## NbN (Fm-3m), shear plane (001), shear direction [110], remaining stresses zero
r2SCAN results
remark: in r2SCAN the structure is unstable, or nearly so, even before it's strained
true shear stress at a shear strain of 17.5%: 10.4 GPa
true shear stress at a shear strain of 21%: 12.0 GPa
true shear stress at a shear strain of 24.5%: 14.3 GPa
true shear stress at a shear strain of 28%: 17.2 GPa
true shear stress at a shear strain of 31.5%: 20.9 GPa
true shear stress at a shear strain of 35%: 24.6 GPa

## Ru (P6<sub>3</sub>/mmc), shear plane (0001), shear direction [1-100], remaining stresses zero
RPBE results
true shear stress at a shear strain of 17.5%: 8.64 GPa

## ZrN (Fm-3m), shear plane (111), shear direction [11-2], remaining stresses zero
r2SCAN results
true shear stress at a shear strain of 21%: 32.3 GPa
true shear stress at a shear strain of 24.5%: 35.1 GPa

## Fe (Im-3m), shear plane (110), shear direction [1-10], remaining stresses zero
PBEsol results
remark: functionals differ widely for this metal
true shear stress at a shear strain of 1.4%: 1.08 GPa
true shear stress at a shear strain of 3.5%: 2.67 GPa
true shear stress at a shear strain of 7%: 5.17 GPa
true shear stress at a shear strain of 10.5%: 7.37 GPa
true shear stress at a shear strain of 14%: 8.81 GPa
true shear stress at a shear strain of 17.5%: 10.0 GPa

## NiAl (Pm-3m), shear plane (110), shear direction [1-11], remaining stresses zero
PBEsol results
true shear stress at a shear strain of 35%: 9.25 GPa
true shear stress at a shear strain of 36.8%: 9.05 GPa
true shear stress at a shear strain of 38.5%: 8.77 GPa

## La2O3 (P-3m1), A-type structure, in shear on (0001) along [-12-10], other stresses relaxed
r2SCAN results
remark: the structure may change to another form before the highest stress; the indices depend on the axes' setting, which may be turned 180° about c from the usual one
true shear stress at a shear strain of 45.5%: 5.61 GPa
true shear stress at a shear strain of 49%: 5.47 GPa

## CoSi<sub>2</sub> (Fm-3m), fluorite-type structure, under a constant hydrostatic pressure of 8 GPa, in shear on (001) along [110], other stresses relaxed, stress and strain counted from the hydrostatic state
PBEsol results
remark: past the first instability in r2SCAN
true shear stress at a shear strain of 28%: 24.3 GPa
true shear stress at a shear strain of 31.5%: 26.9 GPa
true shear stress at a shear strain of 35%: 27.4 GPa
true shear stress at a shear strain of 36.8%: 26.8 GPa
true shear stress at a shear strain of 38.5%: 25.4 GPa

## C (Fd-3m), shear plane (111), shear direction [11-2], constant isotropic confining pressure 8 GPa, all other stresses relaxed, stress and strain zeroed after pressurization
r2SCAN results
true shear stress at a shear strain of 21%: 85.7 GPa
true shear stress at a shear strain of 24.5%: 92.8 GPa
true shear stress at a shear strain of 28%: 97.7 GPa
true shear stress at a shear strain of 31.5%: 100.9 GPa
true shear stress at a shear strain of 32.6%: 101.1 GPa
true shear stress at a shear strain of 33.2%: 101.2 GPa

## Si (Fd-3m), ordered substitutional alloy with Pb occupying 1/16 of the Si sites, neutral Si<sub>15</sub>Pb supercell, space group F-43m, (111)[11-2] shear, all other stress components relaxed
r2SCAN results
true shear stress at a shear strain of 1.4%: 0.75 GPa
true shear stress at a shear strain of 3.5%: 1.81 GPa
true shear stress at a shear strain of 7%: 3.37 GPa
true shear stress at a shear strain of 10.5%: 4.63 GPa
true shear stress at a shear strain of 14%: 5.60 GPa
true shear stress at a shear strain of 17.5%: 6.26 GPa

## AlN (P6<sub>3</sub>mc), ordered substitutional alloy with C occupying 1/8 of the N sites, wurtzite structure, neutral Al8N7C cell of symmetry Cm, in shear on (10-10) along [-12-10], other stresses relaxed
r2SCAN results
remark: the cell distorts with no load, and only one orientation of that was followed
true shear stress at a shear strain of 1.4%: 1.53 GPa
true shear stress at a shear strain of 3.5%: 3.85 GPa
true shear stress at a shear strain of 7%: 7.67 GPa
true shear stress at a shear strain of 10.5%: 11.2 GPa
true shear stress at a shear strain of 14%: 14.1 GPa
true shear stress at a shear strain of 17.5%: 16.2 GPa

## Al<sub>2</sub>O<sub>3</sub> (R-3c), corundum-type, under pure shear stress along [1-100] on (0001)
PBEsol results
true shear stress at a shear strain of 1.4%: 1.95 GPa
true shear stress at a shear strain of 3.5%: 4.79 GPa
true shear stress at a shear strain of 7%: 9.24 GPa
true shear stress at a shear strain of 10.5%: 13.1 GPa
true shear stress at a shear strain of 14%: 15.9 GPa
true shear stress at a shear strain of 17.5%: 17.2 GPa

## GaAs (F-43m), shear plane (111), shear direction [-1-12], remaining stresses zero
PBEsol results
true shear stress at a shear strain of 21%: 7.92 GPa
true shear stress at a shear strain of 24.5%: 8.70 GPa
true shear stress at a shear strain of 26.9%: 8.85 GPa
true shear stress at a shear strain of 28%: 8.85 GPa
true shear stress at a shear strain of 29.8%: 8.64 GPa
true shear stress at a shear strain of 31.5%: 8.15 GPa

## TiN (Fm-3m), in shear on (001) along [110], other stresses relaxed
RPBE results
true shear stress at a shear strain of 21%: 29.6 GPa
true shear stress at a shear strain of 24.5%: 31.6 GPa
true shear stress at a shear strain of 28%: 31.9 GPa
true shear stress at a shear strain of 29.8%: 31.3 GPa
true shear stress at a shear strain of 31.5%: 30.3 GPa

## TaN (P-6m2), WC-type phase, under pure shear stress on (0001) along [1-100]
PBEsol results
true shear stress at a shear strain of 15.4%: 28.6 GPa
true shear stress at a shear strain of 17.5%: 27.7 GPa
true shear stress at a shear strain of 21%: 24.7 GPa

## Cu (Fm-3m), under a constant hydrostatic pressure of 4 GPa, in shear on (111) along [11-2], other stresses relaxed, stress and strain counted from the hydrostatic state
PBEsol results
true shear stress at a shear strain of 15.8%: 2.59 GPa
true shear stress at a shear strain of 17.5%: 2.46 GPa

## InP (F-43m), ordered substitutional alloy with C occupying 1/8 of the In sites, neutral In<sub>7</sub>CP<sub>8</sub> supercell, space group F-43m, (111)[11-2] shear, all other stress components relaxed
RPBE results
true shear stress at a shear strain of 1.4%: 0.29 GPa
true shear stress at a shear strain of 3.5%: 0.69 GPa
true shear stress at a shear strain of 7%: 1.30 GPa
true shear stress at a shear strain of 10.5%: 1.80 GPa
true shear stress at a shear strain of 14%: 2.19 GPa
true shear stress at a shear strain of 17.5%: 2.45 GPa